DFT results

crystal  space group  case  theory  result
tetragonal Rh-Pd-Al-Bi compound RhPd2Al2Bi  P4/nmm, No. 129  -  DFT (PBEsol)  formation energy -0.74 eV/atom
orthorhombic Hf3Ge2As4  Pnma, No. 62  (110) surface  r2SCAN+rVV10  surface energy 1.43 J/m2
tetragonal MnHf4N5 (manganese hafnium nitride)  I4/m, No. 87  -  DFT (r2SCAN)  volume 11.4 Å³/atom
hexagonal KV3S6 (potassium vanadium sulfide)  P-62m, No. 189  -  DFT (r2SCAN)  bulk modulus 38 GPa
monoclinic Hf2Ti2C3 (hafnium titanium carbide)  C2/m, No. 12  -  DFT (r2SCAN)  bulk modulus 193 GPa
trigonal Li2Ti4N5 (lithium titanium nitride)  P-3m1, No. 164  (0001) surface  DFT (r2SCAN)  surface energy 0.30 J/m2
orthorhombic LiV3O4 (lithium vanadium oxide)  Cmmm, No. 65  -  DFT (r2SCAN)  formation energy -2.42 eV/atom
Y2RuCu  Fm-3m  (311) surface  DFT (r2SCAN)  surface energy 1.44 J/m2